Q: What does PBEsol on HSE06 geometries give for the (C$_\text{As}$ + V$_\text{As}$) complex in zinc-blende gallium arsenide (space group F$\bar{4}$3m) (charge +1, spin 1/2, about Cs symmetry, nucleus: Ga with 4 As at 2.45 to 2.47 Å, 3.99 Å from the atom with the most spin) (remark: this charge is never the stable one; the isotropic part lacks core polarization)?
A: The isotropic ⁶⁹Ga hyperfine coupling a is 33.6 MHz and the axial ⁶⁹Ga hyperfine coupling b (A∥ = a + 2b) is 3.47 MHz.

Task: estimate the PBEsol on HSE06 geometries result for the (Mn$_\text{Ga}$ + V$_\text{N}$) complex in alpha-gallium nitride (charge 0, spin 5/2, about Cs symmetry, nucleus: Ga with 4 N at 1.92 to 1.96 Å, 3.18 Å from the atom with the most spin, mean of 2 alike) (remark: the isotropic part lacks core polarization).
Answer: isotropic ⁶⁹Ga hyperfine coupling a 11.4 MHz and axial ⁶⁹Ga hyperfine coupling b (A∥ = a + 2b) 0.80 MHz

Task: estimate the DD-PBE0 on HSE06 geometries result for the (Al$_\text{Ga}$ + Ti$_\text{Ga}$) complex in beta-gallium oxide (charge 0, spin 1/2, on the Ga site with 6 O at a mean 2.00 Å and the Ga site with 6 O at a mean 2.00 Å, about C1 symmetry, nucleus: Ga with 4 O at 1.83 to 1.86 Å, 3.46 Å from the atom with the most spin) (remark: rough, as it's sensitive to the k-mesh; the isotropic part lacks core polarization).
Answer: isotropic ⁶⁹Ga hyperfine coupling a 7.60 MHz and axial ⁶⁹Ga hyperfine coupling b (A∥ = a + 2b) 0.57 MHz

Q: What does PBEsol on HSE06 geometries give for Ga on In's site next to Ga on In's site in bixbyite In2O3 (space group Ia-3) (charge +1, spin 1/2, on the In site with 6 O at a mean 2.18 Å and the In site with 6 O at a mean 2.19 Å, about C1 symmetry, nucleus: Ga with 5 O at 1.90 to 2.06 Å, part of the defect, 2.75 Å from the atom with the most spin) (remark: the isotropic part lacks core polarization)?
A: The isotropic ⁶⁹Ga hyperfine coupling a is -20.0 MHz and the axial ⁶⁹Ga hyperfine coupling b (A∥ = a + 2b) is -0.29 MHz.

Task: estimate the PBEsol on HSE06 geometries result for the (O$_\text{P}$ + S$_\text{P}$) complex in zinc-blende gallium phosphide (space group F$\bar{4}$3m) (charge +1, spin 1/2, about Cs symmetry, nucleus: Ga with 2 P at 2.37 Å and 1 S at 2.46 Å, with the most spin) (remark: this charge is never the stable one; the isotropic part lacks core polarization).
Answer: isotropic ⁶⁹Ga hyperfine coupling a 2106 MHz and axial ⁶⁹Ga hyperfine coupling b (A∥ = a + 2b) 64.8 MHz